First-principles data

Q: What does DFT (r2SCAN) give for the (110) face of gallium(III) antimonide (GaSb) (8.6 Å thin film)?
A: The VBM depth below vacuum is 4.7 eV.
When it is measured, the ionisation energy is 4.76 eV (single crystal, (110) face, photoelectric threshold).

Q: What does DFT-PBEsol give for the (110) face of rutile zinc(II) fluoride (13.3 Å thin film)?
A: The specific surface energy is 0.5 J/m2.

Task: estimate the DFT-PBEsol result for a neutral tellurium-site vacancy (VTe) in CuBiOTe [P4/nmm, tetragonal] (supercell of 32 atoms).
Answer: density of states N(E) averaged over approximately E_F ± 0.4 eV 0.137 states/eV per atom

Task: estimate the HSE06@PBE result for the (110) face of HfNF [F-43m, cubic] (9.1 Å thin film).
Answer: theoretical minimum direct band gap 4.512 eV

Q: What does SevenNet-0 (machine-learned potential) give for MoNi [P4/mmm, tetragonal] (remark: doubtful: it relaxed to a cell whose proportions differ from the given one's by over 8%)?
A: The second-order elastic constant C11 is 359.5 GPa, the second-order elastic constant C12 is 171.0 GPa, the second-order elastic constant C13 is 211.3 GPa, the second-order elastic constant C33 is 316.1 GPa and the second-order elastic constant C44 is 78.82 GPa.

Task: estimate the MACE-MPA-0+D3(BJ) (machine-learned potential) result for a freestanding sheet of CdCl2-type nickelous iodide [R-3m, rhombohedral] (1L) (remark: not the ground state).
Answer: cleaving energy 0.3 J/m2

Task: estimate the DFT (LDA) result for the (010) face of alpha-zirconium monosilicide [Pnma, orthorhombic] (3.8 Å thin film).
Answer: density of states N(E) averaged over approximately E_F ± 0.2 eV 0.664 states/eV per atom

Task: estimate the DFT-PBE result for a slab model of the (110) surface of CoFe (thickness ~10 Å, Al replacing the outermost Fe atoms).
Answer: workfunction 4.6 eV

Q: What does rSCAN give for a freestanding sheet of Ta3NbSe8?
A: The theoretical energy band gap is 0.0 eV.

Q: What does DFT (r2SCAN) give for a thallium atom occupying a tin lattice site (TlSn) (site 1 of 3) in Sn3Ge5 [P3m1, trigonal] (1/12 substitution)?
A: The theoretical occupied-unoccupied gap is 0.000 eV.

Q: What does DFT-PBE give for a neutral Li interstitial in K2TaNbO6 [P4/mmm] (30-atom cell, from the pure elements) (remark: doubtful: it includes the strain energy of another functional's geometry)?
A: The ΔE_f is -0.1 eV.

Q: What does r²SCAN+D3(BJ) give for a freestanding sheet of Sb2SeTe2 [R3m, rhombohedral] (1L) (remark: doubtful)?
A: The EA is 4.6 eV.

Q: What does RPBE give for the (110) face of zinc-blende gallium bismide (6.7 Å thin film)?
A: The workfunction is 4.0 eV.

Task: estimate the PBE+D3(BJ) result for a freestanding sheet of TaSnS4 [P2/m, monoclinic] (1L).
Answer: cleaving energy 0.4 J/m2

Task: estimate the PET-OMAD-S (machine-learned potential) result for the (110) face of TiGeSi [Fdd2, orthorhombic] (6.4 Å thin film).
Answer: specific surface energy 1.8 J/m2

Q: What does DFT-PBE give for Pd4Te3S5 [R3] (remark: doubtful)?
A: The average distance d_avg from Te to the 4 nearest atoms is 2.643 angstrom.